Computed values

Substitutional Cl on the Te site (Cl$_{\mathrm{Te}}$) in kawazulite (Bi$_2$Te$_2$Se) was studied in a hydrogen-like model (on r2SCAN+rVV10's band mass) (remark: a hydrogen-like estimate), where its defect's deepest level by HSE06, from the nearer band edge equals 0.00 eV and its Cl's donor level below the conduction-band bottom, by HSE06 equals 0.00 eV.
Br on O's site in Cd3SiO4F2 (P21/m) was studied in a hydrogen-like model (on r2SCAN's band mass) (remark: a hydrogen-like estimate), where its defect's deepest level by HSE06, from the nearer band edge equals 0.05 eV and its Br's donor level below the conduction-band bottom, by HSE06 equals 0.05 eV.